Computed values

Within PBEsol ΔSCF on r2SCAN+rVV10 geometries, an N atom (in a molecule with no bond to the surface; bonded to H and 2 Si; accepting an H bond from O) of intact adsorbed SiMe3(NHSiMe3) on α-cristobalite SiO2(101) with 4.9 single silanols per nm² (coverage 0.61 per nm²) (remark: its lab check passed, but had no case like this) is found to have a N 1s core-electron binding energy (CEBE) from the adsorbate-free substrate's vacuum level on a scale anchored to one measured line of 403.64 eV. Within B3LYP-D4/C-PCM, the second intermediate in the aqueous cleavage of the Si-O bond of Si(OH)3-OB(OH)2 (a cluster model of borosilicate glass) by HF2⁻ (3 further explicit waters, etchant at 1 mol/L, associative path; at this point: adduct) is found to have an internuclear distance of the scissile Si–O bond to the leaving group of 1.991 Å, a new Si–F bond length of 1.680 Å and a bond angle between the newly attached and departing groups of 178 degrees. A Ga atom (bonded to 4 O; 3.00 Å from the defect) at interstitial H (charge +1; as a hydroxyl; nearest metals In at 2.6 Å, In at 2.7 Å, In at 2.8 Å, Ga at 2.8 Å and Zn at 2.9 Å) in non-crystalline InGaZnO4 formed by cooling at 270 kelvin per picosecond was studied in HSE06 on r2SCAN geometries (remark: such values missed their lab check; a learned potential made the glass; includes a lasting rearrangement of the glass), where its gallium-71 quadrupolar coupling C_Q equals 20.9 MHz. gaseous RuI(CO)4 (name: tetracarbonyliodoruthenium) was studied in binary-encounter-Bethe (BEB) theory on Hartree-Fock orbitals with an ωB97M-V threshold (remark: not checked against measurements; Hartree-Fock's electronic state may differ from DFT's), where its σ_ion (total, electron impact, 50 eV) equals 17.7 Å², its σ_ion (total, electron impact, 70 eV) equals 19.1 Å², its σ_ion (total, electron impact, 100 eV) equals 19.0 Å², its σ_ion (total, electron impact, 200 eV) equals 15.7 Å², its σ_ion (total, electron impact, 500 eV) equals 9.54 Å² and its σ_ion (total, electron impact, 1000 eV) equals 5.88 Å². Within r2SCAN+rVV10, Bi adatom on free-standing 1H-WS2 monolayer with a WS_6 vacancy, one W removed with all six nearest S (where it lands, in a periodic sheet of 74 atoms) is found to have an E_HOMO vs. vacuum level on the side with the atom of -5.58 eV and a LUMO energy relative to the vacuum level on the atom's side of -5.41 eV. The reaction [C11H19O2]* + Mo(CO)6 → [C11H19O2]Mo(CO)5* + CO at a full inhibitor layer of 2,2,6,6-tetramethyl-3,5-heptanedione (enol) (bound by Hthd + NH2* → C11H19O2* + NH3; 1.7 per nm²) on a-Si3N4 slab terminated by NH2 (4.3 nm⁻²) and NH (4.3 nm⁻²) (1.16 nm² cell, gas at 10 Pa) was studied in transition-state theory on rev-vdW-DF2//r2SCAN+rVV10 (remark: not checked against measurements; its edge-sharing tetrahedra may be unusually reactive; one patch of a glass that a learned potential made; the slab has a lower form; with estimated vibrations), where its Arrhenius activation energy of the reaction from the adsorbed state at 250 °C equals 1.99 eV, its decadic logarithm of the rate coefficient in s⁻¹ for reaction out of the adsorbed state at 250 °C equals -7.0, its log10 of the rate constant of the reverse reaction in s⁻¹ at 250 °C equals 8.8 and its log10 of the reactive sticking coefficient at 250 °C equals -21.1. Within scalar-relativistic MP2, a pair of neutral Ar atoms in vacuum (lowest electronic state found, relative to the separate atoms) (remark: the same calculation in r2SCAN missed its lab check on noble gases' repulsion below 80 eV) is found to have an energy relative to the separated atoms at R = 1.2 Å of 46.76 eV, an energy relative to the separated atoms at R = 1.3 Å of 35.98 eV, an energy relative to the separated atoms at R = 1.4 Å of 27.82 eV, an energy relative to the separated atoms at R = 1.5 Å of 20.98 eV, an energy relative to the separated atoms at R = 1.6 Å of 15.73 eV and an energy relative to the separated atoms at R = 1.8 Å of 8.544 eV. An In atom (bonded to 6 O at 2.14 to 2.62 Å) in amorphous oxide of In and Zn in the atomic ratio 1:3 (defect-free, quenched sample 2) was studied in r2SCAN (remark: such values missed their lab check, which had only other elements; a learned potential made the glass), where its C_Q (e²qQ/h) of ¹¹⁵In equals 223 MHz and its electric field gradient asymmetry parameter equals 0.44. the gas-phase reaction SiMe3(dmae) → SiMe3 + dmae (dmae: 2-dimethylaminoethoxo) was studied in a collision-limit estimate on ωB97M-V//PBE0-D3(BJ) (remark: not checked against measurements), where its common logarithm of an upper bound on the high-pressure-limit rate constant in s⁻¹ at 200 °C equals -34.4, its common logarithm of an upper bound on the high-pressure-limit rate constant in s⁻¹ at 300 °C equals -24.9 and its common logarithm of an upper bound on the high-pressure-limit rate constant in s⁻¹ at 400 °C equals -18.1. Within r2SCAN with a full core hole, an O atom (neighbours Ga at 1.89 Å (which has 4 O), Zn at 1.96 Å (4 O), Zn at 2.04 Å (4 O), Zn at 2.09 Å (5 O); 2.46 Å from the defect) at an O vacancy (charge +2; the missing O was bonded to 1 In and 3 Zn; nearest metals Zn at 2.0 Å, Zn at 2.3 Å, In at 2.4 Å, Zn at 2.6 Å and Zn at 3.3 Å) in amorphous oxide with a metal composition of In:Ga:Zn = 1:1:4 (1 eV broadening, energy scale calibrated to ZnO's measured peak) (remark: not checked against measurements; a learned potential made the glass) is found to have a peak absorption cross section at the oxygen K edge (1st peak out of 2) of 1.30 Mb and an oxygen K-edge photoabsorption cross section at peak 2 of 2 of 0.37 Mb. The (H_i–H_i) defect complex in aluminum nitride (charge -1, spin 1/2, about C3v symmetry, nucleus: H with 3 Al at 1.75 to 1.76 Å, part of the defect, 2.22 Å from the atom with the most spin) was studied in DD-PBE0 on HSE06 geometries (remark: this charge is never the stable one), where its isotropic component of the ¹H hyperfine tensor equals 5.77 MHz, its ¹H dipolar hyperfine coupling T (A∥ = a_iso + 2T) equals 3.94 MHz and its Voronoi atomic spin population ρ equals 0.001 electrons. Within r2SCAN ΔSCF, an In atom (with a share of the trapped electrons; neighbours O at 2.08, 2.14, 2.23 and 2.28 Å; nearest metal In at 2.76 Å; 2.11 Å from the defect) at an O vacancy holding one H (charge -1; as H on metal; the missing O was bonded to 2 In and 1 Zn; nearest metals In at 1.6 Å, In at 2.1 Å, In at 2.2 Å, Zn at 2.6 Å and Zn at 3.1 Å) in amorphous oxide with a metal composition of In:Ga:Zn = 3:1:1 (remark: not checked against measurements; a learned potential made the glass; it may ionize in a larger cell; metals trap two of the electrons, and in HSE06 such forms are almost never as stable as charge +1; without the cell's charged background, about 0.2 eV higher per unit of positive charge) is found to have an In 3d binding energy relative to the average for indium in the defect-free film of -0.40 eV. Within r2SCAN+rVV10, a free-standing (110) film of 6 cation layers cut from tetragonal (P42/nmc) Hf0.5Zr0.5O2 (indexed on a 3.6 × 3.6 × 5.2 Å cell, Hf and Zr in alternate planes, with 1 × (O replaced by NH) on each face per 26 Å² cell) (remark: not checked against measurements; it may have no barrier to the lower form; sensitive to the arrangement of H; only metastable) is found to have an absolute difference in E_vac between the top and bottom surfaces of 0.01 eV and a shift in bulk-based ionization potential from the bare-slab value (averaged over both surfaces) of -1.15 eV. Within r2SCAN on r2SCAN+rVV10 geometries, one NO molecule in Si27C18O45H54 supercell representing low-k OSG (SiCOH) with 2 terminal methyls per 3 Si (at one cell's lowest site, centred 2.84 Å from the nearest atom of the undisturbed glass, closest contact N to H 2.65 Å) (remark: not checked against measurements; the glass is a bond-switching model; the search can miss sites where the gas takes an electron or reacts) is found to have a solution energy (relative to the free gas, negative if bound) of -0.12 eV. Within dielectric-dependent range-separated hybrid r2SCAN, freestanding 1T-SnSe2 monolayer with one Sn vacancy (remark: the same atoms are lower as another defect; such values missed their lab check) is found to have a (2+/+) defect level above the top of the valence band of 0.98 eV, a (2+/+) defect level below the bottom of the conduction band of 1.38 eV, a position of the +2/+1 defect transition level relative to E_vac of -6.06 eV, a (+/0) defect level above the top of the valence band of 0.86 eV, a (+/0) defect level below the bottom of the conduction band of 1.50 eV and a position of the +1/0 defect transition level relative to E_vac of -6.18 eV. Within LAK ΔSCF on r2SCAN geometries, an O atom (neighbours Ga at 1.83 Å (which has 4 O), Ga at 1.87 Å (4 O), In at 2.30 Å (6 O)) in amorphous In-Ga-Zn oxide (In:Ga:Zn = 1:3:2) (defect-free, quenched sample 3) (remark: not checked against measurements; a learned potential made the glass) is found to have an O 1s binding energy relative to the average for oxygen in the defect-free film of 0.10 eV. the gas-phase reaction Si(NMe2)3(NC4H8) → Si(NMe2)3 + NC4H8 (NC4H8: pyrrolidino) was studied in a collision-limit estimate on ωB97M-V//PBE0-D3(BJ) (remark: not checked against measurements), where its common logarithm of an upper bound on the high-pressure-limit rate constant in s⁻¹ at 200 °C equals -25.1, its common logarithm of an upper bound on the high-pressure-limit rate constant in s⁻¹ at 300 °C equals -17.1 and its common logarithm of an upper bound on the high-pressure-limit rate constant in s⁻¹ at 400 °C equals -11.4. Within r2SCAN, Fe on Ga's site in α-Ga2O3 (R-3c) is found to have a Bader charge on Fe for defect charge state q = +2 of 1.97 e, a Bader charge on Fe for defect charge state q = 0 of 1.87 e and a Bader charge on Fe for defect charge state q = -1 of 1.43 e. Within RPBE-D3//r2SCAN+rVV10, AlMe2F adsorbed on hydroxylated α-Al2O3(0001), with 15.3 bridging OH per nm² (coverage 0.73 per nm², intact) (remark: not checked against measurements; counts from the monomer, though the vapour can be largely dimers) is found to have a binding energy to the surface (negative if bound) of -1.76 eV. Within non-spin-polarized r2SCAN+rVV10//rev-vdW-DF2, the reaction Ti(N(CH3)2)* → Ti(CH3NCH2)* + H* on TiSi(210) (remark: the same calculation in rev-vdW-DF2 missed its lab check; these minima needn't be the lowest) is found to have a forward barrier height from the neighboring reactant-side minimum to the saddle point of 0.758 eV and a reverse E_a from the product-side minimum next to the TS of 0.781 eV. A surface Ru atom (bonded to 6 Al and 4 Ru, and to O of the adsorbate; 0.1 Å above the adsorbate-free surface's top heavy atom) beside intact adsorbed SOCl2 on clean (110)-oriented RuAl surface (coverage 1.00 per nm²) was studied in r2SCAN ΔSCF on r2SCAN+rVV10 geometries (remark: its lab check passed, but had no case like this; partly dissociated, with a bond stretched by over 18%; at best metastable, as a reacted form is lower), where its Ru 3d5/2 relative binding energy (substrate line set to zero) equals 0.22 eV, its Ru 3d5/2 CLS in the initial-state approximation, relative to the substrate peak equals 0.34 eV and its Ru 3d5/2 final-state shift vs. the substrate line equals -0.12 eV. Within PBE0-D3(BJ)//ωB97X-D3(BJ), the gas-phase dissociative electron attachment e⁻ + LaCp2 → LaCp⁻ + Cp (remark: not checked against measurements) is found to have a thermochemical threshold at 0 K of 3.57 eV. Within r2SCAN, an O atom (bonded to 2 Ga and 2 Zn; 3.92 Å from the defect) at interstitial H (charge +1; as a hydroxyl; nearest metals Zn at 2.6 Å, Zn at 2.7 Å, Zn at 2.8 Å, Zn at 3.0 Å and Zn at 3.0 Å) in amorphous Ga-Zn oxide (Ga:Zn = 1:5) (remark: not checked against measurements; a learned potential made the glass; includes a lasting rearrangement of the glass; without the cell's charged background, about 0.2 eV higher per unit of positive charge; with the core hole its sign may differ) is found to have an O 1s binding energy shift without final-state effects, relative to the O average in the defect-free film of 0.85 eV and an O 1s BE shift (initial state only, same atom, defective minus pristine) of 0.09 eV. The band of the symmetric C-H stretch of CH3 bonded to N (the higher in wavenumber of 2 such; one mode per cell) at the reacting site after the step Hf(NEtMe)4 → Hf(NEtMe)3* + NEtMe* on unpassivated Si(100) reconstructed into asymmetric dimers with p(2×2) periodicity (1.2 nm² cell) was studied in PBEsol (remark: the product may have lower forms), where its average length of the stretching bonds equals 1.108 Å.